DD-r2SCAN predicts that a magnesium-for-germanium substitution (Mg_Ge) in alpha-quartz GeO2 (total magnetic moment 4 μB for q = +2 and 3 μB for q = +1, metastable configuration at q = +1) (remark: it has rearranged away from the named sites; the same atoms are lower as another defect; the spin is unsure; a real capture probably passes through an excited state; such barriers missed their lab check, and real ones can be far lower) has a classical hole capture barrier at charge +1 from the configuration coordinate diagram of 0.17 eV and a Marcus barrier height for hole trapping at the defect with charge +1 of 0.11 eV.

BEEF-vdW on rev-vdW-DF2 geometries gives an ordered monolayer of the carboxylic acid C11H5F17O2 (R-COOH → RCOO* + H*, R = 1H,1H,2H,2H-perfluorodecyl, H* on a surface anion) on pristine (001) facet of monoclinic-phase ZrO2 (remark: not checked against measurements; the surface may rebuild to a lower form; a small difference, which magnifies errors; at one density or more, includes a rearrangement of the surface) a reaction energy ΔEr per molecule inserted into the monolayer (from 1.86 to 2.48 molecules/nm², negative if downhill) of -2.6 eV and a reaction energy ΔEr per molecule inserted into the monolayer (from 2.48 to 3.73 molecules/nm², negative if downhill) of -2.0 eV.

r2SCAN ΔSCF gives the vacancy-germanium pair (Va_O–Ge_Y) in cubic Y2O3 (charge -1, on the Y site with 6 O at 2.25 to 2.33 Å, atom: Y with 5 O at 2.13 to 2.38 Å, 2.4 Å from the defect) (remark: such values missed their lab check, which had only other elements) an Y 3d BE shift referenced to the same crystallographic site in the pristine host of -0.39 eV, an Y 3d core-level shift with respect to the site-averaged pristine bulk value of -0.42 eV, an Y 3d BE shift due to initial-state effects, relative to the same lattice site in the pristine bulk of -0.14 eV and a final-state contribution to the Y 3d core-level shift relative to the same site in the perfect crystal of -0.25 eV.

ωB97X-D3(BJ) gives gaseous Ti(NH2)Cl3 a dipole moment of 3.14 D.

hybrid DFT (HSE06) gives the fluorine-niobium pair (F_i–Nb_Hf) in monoclinic HfO2 [P2_1/c] (lowest-energy configuration for each charge state) (remark: the supercell may bias an open shell's anisotropy; not checked against measurements) a dΔE_f/dε for (001) in-plane biaxial strain (positive in tension), q = -1, εF = 0 at the VBM of 6 meV/% and a dE_f/dε (uniaxial stress ∥ [100], tensile ε > 0, q = -1, EF = E_VBM) of -8 meV/%.

r2SCAN+rVV10//rev-vdW-DF2 predicts that the bond-breaking step MoO2Br2* → MoOBr2* + O* on boron-precovered molybdenum (321), 16.2 B nm⁻² (in-plane cell area 1.11 nm²) (remark: the same calculation in rev-vdW-DF2 missed its lab check on clean surfaces' barriers; the barrier may be too high, as the path starts above the reactants' lowest state; the surface itself rearranges; the layer rearranges into a higher form than its reference, and a lower one may exist; the search may have missed a lower arrangement of the layer; a lower path, on which other bonds change too, may exist; further bonds break past the saddle) has a transition-state energy relative to the gas-phase reactant of -2.78 eV and a transition-state energy relative to that on the clean surface, both referenced to the gas phase of 4.18 eV.

DFT (r2SCAN) predicts that the scandium-beryllium pair (Sc_Si–Be_Si) in 4H-SiC (4H host, defect of charge -1 at the Si site having 4 C atoms between 1.88 and 1.89 Å away) (remark: such values missed their lab check; HSE06 may give another structure) has an initial-state ΔEB(Si 2p) w.r.t. perfect crystal (one atom at r = 2.7 Å from defect center, higher-valued of 2 site types at this r) of -0.24 eV, an initial-state C 1s core-level binding energy shift relative to the pristine crystal for an atom 3.2 Å from the defect center of 0.73 eV, an initial-state C 1s core-level binding energy shift relative to the pristine crystal for an atom 3.4 Å from the defect center of 0.28 eV, an initial-state Si 2p core-level binding energy shift relative to the pristine crystal for an atom 3.5 Å from the defect center of -0.41 eV, an initial-state C 1s core-level binding energy shift relative to the pristine crystal for an atom 3.5 Å from the defect center of -1.01 eV and an initial-state Si 2p core-level binding energy shift relative to the pristine crystal for an atom 3.9 Å from the defect center of -0.53 eV.

DFT (r2SCAN) predicts that interstitial Li in W2C [P-31m] (remark: not checked against measurements) has a solution energy of Li relative to bulk Li of 2.76 eV.

rev-vdW-DF2//r2SCAN+rVV10 gives a neutral Sc atom on Al's site in H-covered AlN(000-1) (H on three top atoms in four, 1.00 nm² cell) (remark: r2SCAN+rVV10 missed its lab check) a segregation energy from the sixth atomic layer to the second atomic layer (negative if favourable) of 0.03 eV and a segregation energy from the sixth atomic layer to the fourth atomic layer (negative if favourable) of -0.19 eV.

r2SCAN on r2SCAN+rVV10 geometries gives the adsorbed product of the step Hf(NEtMe)4 → Hf(NEtMe)3* + NEtMe* on bare alpha-quartz SiO2 (0001) with a siloxane (Si–O–Si) bridged termination (at a coverage of 0.70/nm²) (remark: the product may have lower forms) an adsorbate-induced vacuum level shift relative to the adsorbate-free surface of -0.82 eV.

DFT (r2SCAN) predicts that an O atom (bonded to 5 Zn; to 4 Zn without the defect; 3.93 Å from the defect) at interstitial H (charge +1; as a hydroxyl; nearest metals Zn at 2.2 Å, Zn at 2.3 Å, Zn at 2.4 Å, Zn at 2.5 Å and Zn at 2.6 Å) in amorphous In-Zn mixed oxide with a molar In-to-Zn ratio of 1:5 (remark: such values missed their lab check; a learned potential made the glass) has a C_Q(¹⁷O) of 3.25 MHz and an electric-field-gradient (EFG) asymmetry η of 0.35.

r2SCAN on HSE06 geometries gives a calcium-for-gallium substitution (Ca_Ga) in wurtzite GaN (charge +1, spin 1, about Cs symmetry, nucleus: Ga with 4 N at 1.93 to 1.95 Å, 4.68 Å from the atom with the most spin, mean of 2 alike) (remark: the sign means little, as η is near 1) a CQ(⁶⁹Ga) of 4.06 MHz.

DFT (r2SCAN) predicts that polar orthorhombic (Pca21) Hf0.5Zr0.5O2 with Y on 3.12% of the cation sites and F on 1.56% of the anion sites (stress-free, Zr16Hf15YO63F SQS supercell, one configuration) (remark: not checked against measurements) has a mean electronic dielectric constant of 4.82.

r2SCAN+rVV10//rev-vdW-DF2 predicts that the reaction Mo(N(CH3)2)4* → Mo(N(CH3)2)3* + N(CH3)2* on Si-terminated tetragonal MoSi2(112) precovered with 4.8 I per nm² (1.65 nm² cell) (remark: the same calculation in rev-vdW-DF2 missed its lab check on clean surfaces' barriers; includes a transfer of charge that depends on the cell, and is probably overstated; the surface itself rearranges; the layer rearranges into a higher form than its reference, and a lower one may exist; only an estimate, as no saddle converged) has an Ea from the adsorbed reactant of 1.40 eV.

r2SCAN + Kubo-Greenwood on PBEsol geometries gives amorphous Ta72Al18C10 (a-Ta72Al18C10) (prepared by melt quenching, static atoms) (remark: this method missed its lab check on glasses; a learned potential made the glass) a ρ0 of 168 μΩ cm.

TASK gives H_i near the SiO2/4H-SiC(0001) and (000-1) interfaces (structure model 3) (interface 1, 4H-SiC(0001) (Si face) against a-SiO2, site 3.1 Å into the SiO2, nearest neighbours 1 O for charge +1 and 1 Si for charge -1) (remark: one site in one model; its rebonding leaves an atom further out short of a bond; the defect moves or rebonds away from this site; its depth differs with its charge; the same calculation in HSE06 missed its lab check) a Hubbard U of the defect level, U_eff, with q = 0 as the middle charge state of 0.35 eV.

DFT (r2SCAN) predicts that 4H-SiC (P63mc) with a substitutional Be concentration of 3.0×10²¹/cm³ (6.25% of C lattice sites) (ordered array of neutral impurities on quasi-cubic (k) sites, 4 nearest-neighbor Si, pure host's r2SCAN lattice, local symmetry 3m, spin-orbit coupling neglected) (remark: not checked against measurements; another form is close in energy, and other methods may prefer it) has a ΔE_CBM (doped minus undoped, host cores aligned) of 0.210 eV, a band-unfolding weight of the CBM state of 93 %, a Be contribution to the conduction band minimum of 2.3 % and an energy of the minority-spin conduction band edge relative to the majority-spin edge of 0.016 eV.

r2SCAN+rVV10 predicts that the ligand transfer F* + Al(CH3)3 → CH3* + AlF(CH3)2, which hands CH3 to a top La atom (originally bonded to 9 F; already with 1 CH3 in place of as many F) on LaF3(0001) (surface area of 1.33 nm² per cell) (remark: this method missed its lab check on barriers; a higher saddle may lie on the way; a lower path may exist; the ligand ends on another atom) has an overall energy barrier, desorption included (largest energy rise from any state to any later state) of 2.37 eV.

ωB97M-V/C-PCM//B3LYP-D4 predicts that the reaction of the OH⁻ anion with In(OH)2(H2O)–PH2 (model compound for InP) that cleaves the In–P linkage in water (4 additional explicit water molecules, 1 M etchant, hydrolysis) (remark: this method missed its lab check; the metal has fewer neighbors than in many solids, so may react far more easily than its film; the metal may hold too few waters; ωB97M-V's barriers on metals are below measured ones) has a Δ‡G at 25 °C (greatest increase from the reactants or any preceding local minimum) of 103.2 kJ mol⁻¹ and a base-10 logarithm of the per-bond Eyring rate in s⁻¹ at 25 °C and an etchant concentration of 1 mol L⁻¹ of -5.3.

PBEsol on HSE06 geometries predicts that ruthenium at an interstitial site (Ru_i) in sapphire (Al2O3) (charge -1, spin 1/2, about C1 symmetry, nucleus: Al with 6 O at 1.86 to 2.05 Å, 2.88 Å from the atom with the most spin) (remark: this charge is never the stable one) has a ²⁷Al quadrupolar coupling constant of -6.69 MHz and a net spin within the atom's Voronoi cell of 0.016 electrons.

ωB97M-V/C-PCM//B3LYP-D4 gives the aqueous cleavage of the Si-Si bond of SiF3-SiH(SiH3)2 (a cluster model of silicon) by OH⁻ (3 further explicit waters, etchant at 1 mol/L, an alternative to the lowest path found, associative path) (remark: this method missed its lab check; rough, as a constrained structure stands in for a saddle) a Δ‡G at 25 °C (greatest increase from the reactants or any preceding local minimum) of 54.8 kJ mol⁻¹.

r2SCAN+rVV10 predicts that the etch step (*Ge)(*Si)(*SiF)GeF + F(g) → (*Ge)(*Si)GeF2 + *SiF• (F• breaking the Ge-Si dimer bond, from the Ge side) on F-terminated Si0.5Ge0.5(100)-(2×1) surface with one F per dimer atom (at a site where one Ge atom starts bonded to F at 1.74, Si at 2.40, Si at 2.47, Ge at 2.44 Å, 1.22 nm² cell) (remark: this method missed its lab check on barriers; a barrierless path may exist; a lower path may exist; any barrier to the etchant's arrival is left out; its electronic state is in doubt; one random arrangement of the alloy; semilocal DFT tends to lower or remove radicals' barriers; the saddle covers only a later part of the step; the saddle covers only part of the step) has a backward reaction barrier of 0.45 eV.

r2SCAN+rVV10 on rescaled r2SCAN geometries predicts that bromine at an interstitial site (Br_i) in TiAl3 [I4/mmm] (Br on the Al site with the host atom pushed off it, p(HBr) = p(H2) = 1 bar, assuming no compound formation) (remark: not checked against measurements) has a log₁₀ solubility of Br (Br/host atomic ratio) at 100 °C of -72.8, a log₁₀ solubility of Br (Br/host atomic ratio) at 400 °C of -42.4 and a log₁₀ solubility of Br (Br/host atomic ratio) at 800 °C of -28.2.

harmonic transition-state theory on RPBE//rev-vdW-DF2 predicts that the reaction SiH3Cl* → SiH3* + Cl* on Ni-terminated δ-Ni2Si(100) (axes b < a < c) precovered with 2.9 PF3 per nm² (in-plane cell area 1.05 nm²) (remark: the barrier may be too high, as the path starts above the reactants' lowest state; the layer rearranges into a higher form than its reference, and a lower one may exist) has a log10 γ (reaction probability per gas-phase collision with the surface, no blocking by the layer, 300 °C) of -5.1.

DD-PBE0 on HSE06 geometries gives the phosphorus-fluorine pair (P_Si–F_O) in ZrSiO4 [I4_1/amd] (charge -1, spin 1/2, about C1 symmetry, nucleus: O with 1 Si at 1.62 Å and 2 Zr at 2.21 to 2.24 Å, 5.65 Å from the atom with the most spin) (remark: this charge is never the stable one; the sign means little, as η is near 1) an electric quadrupole interaction constant eQV_zz/h of O-17 of -2.85 MHz.

r2SCAN ΔSCF on r2SCAN+rVV10 geometries predicts that a surface Co atom (bonded to 9 Co, and to O and C of the adsorbate; 0.1 Å above the adsorbate-free surface's top heavy atom; one of 3 alike) beside intact adsorbed W(CO)6 on bare Co(0001) (coverage 1.19 per nm²) (remark: its lab check passed, but had no case like this; its calibration, in a metal, may not carry over; at best metastable, as a reacted form is lower; about the mean of a spin-split line) has a Co 2p3/2 binding energy (referenced to the Fermi level, calibrated to one measured line) of 778.29 eV.

HISS gives a carbon-for-lanthanum substitution (C_La) in hexagonal La2O3 (total magnetic moment 1 μB for q = -2 and 2 μB for q = -3, metastable configuration at q = -3) (remark: it has rearranged away from the named sites; one charge is never the lowest (negative U); the same atoms are lower as another defect; such barriers missed their lab check, and real ones can be far lower) a classical e⁻ capture barrier (CCD curve crossing, q_initial = -2) of 0.13 eV.

DFT (r2SCAN) predicts that Mg on In's site in bixbyite In2O3 [Ia-3] (on the In site with 6 O neighbours at a mean 2.19 Å, net spin 2 μB at charge +1 and 1 μB at charge 0) (remark: the same atoms are lower as another defect; one charge would lose its carrier to a band) has a total mass-weighted distortion ΔQ (+1/0) of 0.66 amu^½ Å and a max. atomic displacement, +1/0 of 0.03 Å.

rev-vdW-DF2 predicts that BH on Rh(100) (in-plane cell area 1.16 nm²) has a Φ(θ = 16.3 nm⁻²) of 5.22 eV, a Bader net charge per adsorbed species (mean) at 16.3/nm² of 0.17 e, a Φ(θ = 21.5 nm⁻²) of 4.37 eV, a Bader net charge per adsorbed species (mean) at 21.5/nm² of 0.14 e, a Φ(θ = 23.2 nm⁻²) of 4.27 eV and a Bader net charge per adsorbed species (mean) at 23.2/nm² of 0.13 e.

HSE06 on r2SCAN+rVV10 geometries gives thulium-doped ZrO2 in the polar Pca2_1 phase, Tm on 6.25% of cation sites with compensating V_O on 1.56% of O sites (zero stress, single Zr30Tm2O63 SQS cell, homogeneous polarization switching with polar and spacer layers interchanged) (remark: 4f levels left out) a calculated energy gap (at the transition state) of 5.2 eV.

RPBE//rev-vdW-DF2 gives CH3CNC(CH2)CH2(ads) → CH2C(CH2)NCCH2(ads) + H(ads) on CoSi2(110) with mixed Co/Si termination (remark: not checked against measurements; the surface itself rearranges) a reaction energy with each species adsorbed separately of 0.33 eV.

r2SCAN+rVV10 gives the VN/GaN/VN stack in short circuit ((0001)-oriented wurtzite film, V-terminated (111) electrodes) (8 cation planes thick, rock-salt VN strained to fit the film, single domain, planes counted from the interface that the polarization points away from) (remark: not checked against measurements; an interface reacted) a DOS(EF) of cation plane 7 of 0.016 per eV per cation and a DOS(EF) of cation plane 8 of 0.071 per eV per cation.